First-principles data

formula & symmetry & method & ΔEf [eV/atom] \\
\hline
ordered Cs1.5K0.5TeO3 & P-3m1, No. 164 & r2SCAN+rVV10 & -1.68 \\
SrErInCl6 & P-31c & r2SCAN+rVV10 & -2.36 \\
Y3AuC & Pnma, No. 62 & DFT-r2SCAN & -0.62 \\
SrNi2Ga2 & Fddd, No. 70 & DFT-r2SCAN & -0.41 \\
CaNi4As2 & P42/mnm & DFT-r2SCAN & -0.53 \\
LiTl4I5 & R-3m, No. 166 & r2SCAN+rVV10 & -0.82 \\
Sc3Cu2Zn9 & Immm, No. 71 & DFT-r2SCAN & -0.30 \\
Zr13Bi3 & Amm2 & DFT-r2SCAN & -0.17 \\
MnCu5Au6 & P2/m & DFT-r2SCAN & -0.09 \\
ScMn6GaGe5 & P-6m2, No. 187 & DFT-r2SCAN & -0.28 \\
CaZn3Ga2 & Immm, No. 71 & DFT-r2SCAN & -0.26 \\
Rb3DyTm2Te6 & C2/m, No. 12 & r2SCAN+rVV10 & -1.63 \\
Na2SnAs2Se6 & P-3, No. 147 & r2SCAN+rVV10 & -0.58 \\
CaZnGa2Al & I-4m2, No. 119 & DFT-r2SCAN & -0.44 \\
Sc5Mg2RhPt2 & P4/mbm, No. 127 & DFT-r2SCAN & -0.78 \\
Cu2Au7Ga2 & C2/m, No. 12 & DFT-r2SCAN & -0.03 \\
Zr2Nb2Rh & I4/mmm, No. 139 & DFT-r2SCAN & -0.36 \\
Y3AgAu2In3 & P-62m, No. 189 & DFT-r2SCAN & -0.77 \\
PdNb3S6 & P6322 & DFT-r2SCAN & -1.14 \\
Rb2K2ZnP2 & R-3m, No. 166 & r2SCAN+rVV10 & -0.50 \\
Pd7Au & Fm-3m, No. 225 & DFT-r2SCAN & -0.02 \\
Ag2PbF6 & P-1, No. 2 & r2SCAN+rVV10 & -1.70 \\
TmCuB5O10 & Ibam & r2SCAN+U & -2.70 \\
C30H22N2O2S4 & P-1, No. 2 & r2SCAN+rVV10 & -0.07 \\
NdPtGa & Pnma, No. 62 & DFT-r2SCAN & -1.13 \\
LaB & Cmcm, No. 63 & r2SCAN+rVV10 & -0.36 \\
Na2AsS3 & C2/m, No. 12 & DFT-r2SCAN & -0.84 \\
PbMnPaO6 & C2, No. 5 & DFT-r2SCAN & -2.32 \\
VCr3Al2C2 & P3m1, No. 156 & DFT-r2SCAN & -0.24 \\
C13H15NO3 & P-1, No. 2 & r2SCAN+rVV10 & -0.23 \\
ZrHg & P4/mmm & DFT-r2SCAN & -0.25 \\
Au3Zn & I41/acd, No. 142 & DFT-r2SCAN & -0.15 \\